Calculated properties

* cubic Li2Mn3O8Zn [P2_13, #198]: r2SCAN+U dE_g/dP 14.3 meV/GPa, theoretical volume deformation potential of the band gap aV -2.04 eV, theoretical slope of the minimum direct gap vs. ln(V/V0) -2.05 eV, slope of ln(magnetic moment) vs. ln(volume) 0.33, modulus of hydrostatic compression 142 GPa
* orthorhombic FO2Sb [Pnna, #52]: r2SCAN shifted to the HSE06 gap refractive index extrapolated to infinite wavelength 1.77, ε_inf 3.13, RI at 589 nm 1.80, long-wavelength birefringence 0.128, Δn at 589 nm 0.129, Abbe number (νd) 31
* monoclinic BaCaO3Pd [C2/m, #12]: r²SCAN dE_g/dP -4.8 meV/GPa, theoretical volume deformation potential of the band gap aV 0.49 eV, theoretical slope of the minimum direct gap vs. ln(V/V0) -1.16 eV, modulus of hydrostatic compression 102 GPa
* cubic F6PbRb2Sr [Fm-3m, #225]: HSE theoretical energy gap 5.9 eV
* La5RhZn4 [P4/mmm]: r²SCAN shortest La–Rh distance 3.11 Å, shortest La–Zn distance 3.22 Å
* Mg2Pt2Al [C2/c]: r²SCAN mean atomic volume 18 Å3/atom
* monoclinic Ga2In5Sn4 [C2/m, #12]: r²SCAN lightness (L*) 94, CIE a* 0.00, yellowness (b*) 0.00, C* (CIELAB color) 0.00
* Rb2YbNb2O7 [I4/mmm]: r²SCAN principal component of the electric field gradient at the rubidium site 3.14 ×10²¹ V/m², asymmetry parameter of the electric field gradient at Rb 0.00, Rb quadrupolar coupling constant CQ (absolute value) 10.1 MHz, highest nuclear quadrupole resonance frequency of rubidium 5.07 MHz, principal component of the electric field gradient at the niobium site -10.1 ×10²¹ V/m², asymmetry parameter of the electric field gradient at Nb 0.00